Simulation summary

| compound | symmetry | system | theory | remark | result |
|---|---|---|---|---|---|
| 4H-SiC | P6₃mc | chlorine replacing carbon next to phosphorus replacing silicon (ClC–PSi), lowest-energy structure taken separately for each charge | r2SCAN | its two charges lie on unlike sites or axes; not checked against measurements | transition level above valence band (+2/+1) 1.79 eV; pressure coefficient of the transition level's height above the valence band (+2/+1) 5 meV/GPa; pressure coefficient of the transition level's depth below the conduction band (+2/+1) -2 meV/GPa |
| monoclinic HfO₂ | P2₁/c | tungsten replacing hafnium next to an oxygen vacancy (WHf–VO), O site, CN = 4 (Hf), d_avg = 2.20 Å, M = 1 μB (q = +1), 2 μB (q = 0) | HSE06 | - | transition level above valence band (+1/0) 3.75 eV; transition level below conduction band (+1/0) 1.97 eV |